Calculated properties

formula & symmetry & system & theory & remark & result \\
\hline
surface reaction CH$_3$OH(a) → CH$_3$(a) + OH(a) on NiSi(010) terminated by both Ni and Si atoms (cell with b < a < c) & - & - & rev-vdW-DF2 & - & carbon-oxygen distance in the activated complex (bond being broken) 2.13 Å; magnitude of the TS imaginary frequency with the slab atoms held fixed 358 cm-1; q$_{Bader}$(ads) at the TS -0.52 e; ZPE correction to E$_a$,fwd -0.14 eV \\
the reaction Al(CH3)3* + MoO2Cl2* → Al(CH3)3Cl* + MoO2Cl* on Mo(110) & - & - & harmonic transition-state theory on optB88-vdW//rev-vdW-DF2 & the same calculation in rev-vdW-DF2 missed its lab check on barriers; only an estimate, as no saddle converged & log10 of the forward rate coefficient in s⁻¹ per surface site at 200 °C, for unit coverages of the reactants 3.2; log10 of the forward rate coefficient in s⁻¹ per surface site at 300 °C, for unit coverages of the reactants 4.9; log10 of the forward rate coefficient in s⁻¹ per surface site at 400 °C, for unit coverages of the reactants 6.1 \\
initially bare Ag(100), after adsorbing 12.0 Cl per nm² & - & 1.33 nm² cell & r2SCAN+rVV10 & a rebuilt layer, which a real surface needn't reach; from a provisional projection & average ICOHP per intact Ag–Ag back bond before the surface is modified, for a lifted surface Ag that goes on to bind 3 added Cl -0.77 eV; average ICOHP per intact back bond to Ag on the modified surface (raised surface Ag coordinated by 3 added Cl) -0.41 eV \\
decomposition of adsorbed SiI$_3$CH$_3$ to adsorbed CH$_3$ and adsorbed SiI$_3$ on the Cu(111) surface & - & - & RPBE//rev-vdW-DF2 & not checked against measurements & energy of reaction with all species adsorbed separately 0.22 eV \\
an O vacancy near the interface of amorphous HfO2 on amorphous In3GaZn2O8 & - & 0.0 Å into the amorphous HfO2 from interface 2 & DFT-HSE06 & one site in one model; shallow levels aren't counted; includes a wider rearrangement of the stack; a lower structure may be missing & most stable charge state over the full E$_F$ range of the a-In$_3$GaZn$_2$O$_8$ bandgap 2 e \\
amorphous InGaZnO4 (cooled at 3 K/ps) & - & 24 Zn atoms, defect-free, quenched sample 7 & HSE06 on r2SCAN geometries & such values missed their lab check; a learned potential made the glass & average absolute nuclear quadrupole coupling constant C_Q of ⁶⁷Zn across all sites 21.6 MHz; ⟨abs(C_Q)⟩ of ⁶⁷Zn over the 21 sites with 4 Zn–O bonds each 22.5 MHz; ⟨abs(C_Q)⟩ of ⁶⁷Zn over the 3 sites with 5 Zn–O bonds each 15.7 MHz \\
diamond-cubic germanium & Fd-3m, #227 & substitutional Ti, uncharged defects, concentration 1×10^20 cm^-3 & HSE06 (partly with r2SCAN force constants) + T-matrix and Boltzmann transport & the same calculation in r2SCAN missed its lab check; from a small supercell, whose images affect the defect strongly & loss of lattice thermal conductivity (LTC) at 300 K 45 %; 1/κ$_{defective}$ − 1/κ$_{pristine}$ at 300 K 12 m K/kW \\
In-Ga-Zn oxide (amorphous, 4:2:3 metal atomic ratio) & - & O atom (neighbours Zn at 1.89 Å (which has 4 O), In at 2.04 Å (5 O), In at 2.05 Å (5 O)), pristine, quenched model 3, 1 eV broadening, energies calibrated against the measured ZnO peak & r2SCAN with a full core hole & not checked against measurements; a learned potential made the glass & O K-edge XANES peak height (absolute cross section, peak 1 of 4) 0.78 Mb; oxygen K-edge photoabsorption cross section at peak 2 of 4 0.85 Mb; O K-edge XANES intensity at the top of peak 3 of 4 (as a cross section) 0.71 Mb; oxygen K-edge X-ray absorption cross section at peak 4 of 4 0.38 Mb \\
gas-phase dissociation Cu(acac)(PH3)⁺ → Cu(PH3) + acac⁺ (rearranged) & - & acac: acetylacetonato & ωB97M-V//ωB97X-D3(BJ) & not checked against measurements; the double hybrid and the other functionals disagree & dissociation energy D_0 5.39 eV \\
WF$_6$(g) + 7/6 Si$_3$H$_8$(g) → WSi$_2$(s) + 3/2 SiF$_4$(g) + 14/3 H$_2$(g) & - & - & RPBE//rev-vdW-DF2 & this method missed its lab check, putting depositions too far uphill & electronic contribution to the reaction energy -5.62 eV; Gibbs free energy of reaction at 200 °C and 1 bar partial pressure of each gas -7.57 eV; Gibbs free energy of reaction at 300 °C and 1 bar partial pressure of each gas -7.94 eV; Gibbs free energy of reaction at 400 °C and 1 bar partial pressure of each gas -8.31 eV \\
monoclinic Hf$_{0.5}$Zr$_{0.5}$O$_2$ (P21/c) alloyed with Sn at 12.5% of the metal sites & - & σ = 0, single SQS configuration, Hf$_{14}$Zr$_{14}$Sn$_4$O$_{64}$ & DFT (LDA) & not checked against measurements & energy referenced to the polar Pca21 structure -32.8 meV per formula unit \\
gas-phase silylation Co(acac)2 + SiH4 → Co(SiH3)(acac) + Hacac & - & Hacac: acetylacetone (enol), acac: acetylacetonate & r2SCAN-D4//ωB97X-D3(BJ) & not checked against measurements; the saddle lies below the separated products & enthalpy change from separated reactants to the quartet-path TS at 298 K 128.7 kJ/mol \\
hydroxylated (001) surface of anatase TiO$_2$, bearing 4.7 terminal OH groups per square nanometre & - & reaction O-H* + (O)2Ti(OiPr)2* → (O)3Ti(OiPr)* + iPrOH (later ligand exchange; following O-H* + Ti(OiPr)4 → O-Ti(OiPr)3* + iPrOH and then O-H* + O-Ti(OiPr)3* → (O)2Ti(OiPr)2* + iPrOH; the grafted Ti is bonded to two O of the surface), slab model with a 1.28 nm² lateral cell & RPBE//r2SCAN+rVV10 & not checked against measurements; may be largely strain & energy change of reaction, final state = separated products 0.57 eV; E$_{rxn}$, adsorbed final state, no desorption 0.69 eV; desorption energy E$_{des}$ (gaseous product) -0.12 eV \\
reaction Ti(N(CH3)2)* → Ti(CH3NCH2)* + H* on Al-terminated γ-TiAl(110) & - & - & rev-vdW-DF2 & this method puts whole depositions too far uphill & energy of reaction with all species adsorbed separately -0.36 eV \\
clean GaN(10-10) & - & reaction Mg(C5H5)2(g) → MgC5H5* + C5H5* (dissociative adsorption; MgC5H5 goes to the N atom and C5H5 to the Ga atom) at two top atoms that surface each other across a trough (bare Ga and bare N), 1.32 nm² cell & transition-state theory on rev-vdW-DF2//r2SCAN+rVV10 & r2SCAN+rVV10 missed its lab check on barriers; a higher saddle may lie on the way; a lower path may exist; crowded by its periodic images; the saddle covers only a later part of the step & log₁₀ of the first-order rate constant for crossing the barrier from the start of the path, in s⁻¹, at 700 °C 10.9; log₁₀ of the first-order rate constant for crossing the barrier from the start of the path, in s⁻¹, at 900 °C 11.3; log₁₀ of the first-order rate constant for crossing the barrier from the start of the path, in s⁻¹, at 1100 °C 11.5 \\
β-gallium oxide & C2/m, #12 & N at the O position, 4-fold Ga-coordinated O site, mean distance 2.01 Å, total magnetic moment 1 μB for q = 0 and 0 μB for q = -1, metastable configuration for q = 0 & DD-r2SCAN & the host also self-traps holes; such barriers missed their lab check, and real ones can be far lower & hole capture barrier from Marcus theory (initial charge state -1) 0.16 eV \\
reaction cyclo[CCHCHCHCHCH]* → cyclo[CCCHCHCHCH]* + H* on Mo/N-terminated β-Mo2N(001) & - & - & RPBE//rev-vdW-DF2 & - & intrinsic activation energy of the surface step, from the adsorbed reactant 0.42 eV \\
a-Si$_4$O$_5$N$_2$ & - & reaction Si-N + H2O → Si-OH + H-N of one molecule with one Si-N bond, one reaction site chosen for its low-lying saddle point, scissile bond 1.75 Å, target Si with a first shell of 2 O and 2 N, leaving N shared by 3 Si at 115° and 129° to the scissile bond & r2SCAN on r2SCAN+rVV10 geometries & barely checked against measurements; a learned potential made the glass; probably about 0.2 eV too low, to judge by coupled cluster on molecules; the attacked bond doesn't fully break & relative TS energy ΔE$_{TS}$ (w.r.t. the gas-phase reactant and guest-free glass) 0.17 eV; energy barrier relative to the most stable pre-reaction complex at the bond 0.60 eV \\
amorphous SiO2 with 4.1 OH per nm² & - & Si2Cl6 adsorbed, 1.45 nm² cell & optB88-vdW//r2SCAN+rVV10 & not checked against measurements; one patch of a glass that a learned potential made; the slab has a lower form & molecular adsorption energy (negative if bound) -1.03 eV \\
clean CoSi$_2$(111) surface with Si–Co–Si trilayer termination & - & surface Si atom (bonded to 3 Co and 2 Si, and to Cl of the adsorbate; level with the adsorbate-free surface's top heavy atom) beside reacted SOCl2 (split into OS (on Co and Si) and 2 × Cl (on Co and Si)), coverage = 0.91/nm2 & r2SCAN ΔSCF on r2SCAN+rVV10 geometries & its lab check passed, but had no case like this; other products may be lower & silicon 2p3/2 electron binding energy below the Fermi level after calibration against a single experimental peak 99.45 eV; silicon 2p3/2 core-electron binding energy shift (ΔCEBE) from the same level in the substrate 0.06 eV; initial-state part of BE(Si 2p3/2) − BE(substrate Si 2p3/2) 0.18 eV; screening component of the substrate-referenced silicon 2p3/2 binding-energy shift -0.12 eV \\
organosilicate glass (SiCOH) with CH2 as a quarter of its bridges (modelled as Si32C16O48H32) & - & one Xe atom, at one cell's bottleneck, in a ring of 8 Si, 1 C and 7 O atoms, centred 1.81 Å from the nearest atom of the undisturbed glass, closest contact Xe to H 2.71 Å & rev-vdW-DF2 on r2SCAN+rVV10 geometries & not checked against measurements; the glass is a bond-switching model & activation energy of permeability (peak of the lowest-barrier path across the glass, gas-phase reference) 1.31 eV; migration barrier from the lowest-energy site to the highest saddle point on the most favorable path through the glass 1.67 eV \\
gaseous TaF2Cl2⁻ & - & singlet, anion of: dichlorodifluorotantalum & PBE0-D3(BJ)//ωB97X-D3(BJ) & - & E$_{el}$(S = 1) − E$_{el}$(S = 0) 0.14 eV \\
gas-phase dissociative electron attachment e⁻ + WMe6 → WMe5⁻ + CH3 & - & - & ωB97M-V//ωB97X-D3(BJ) & not checked against measurements & minimum energy thermochemically required for the reaction at 0 K 0.48 eV \\
freestanding (111)-oriented Hf$_{0.5}$Zr$_{0.5}$O$_2$ thin film 5 cation layers thick, cut from the ferroelectric orthorhombic Pca2_1 phase & - & polar axis c, Hf and Zr in alternate planes, in-plane lattice relaxed, with areas as cut, bare & PBEsol on r2SCAN+rVV10 geometries & not checked against measurements & parent-crystal ΔE vs. bulk monoclinic (P21/c) 55.2 meV per cation; vacuum level on the side the polarization points toward minus that on the opposite side -1.91 eV \\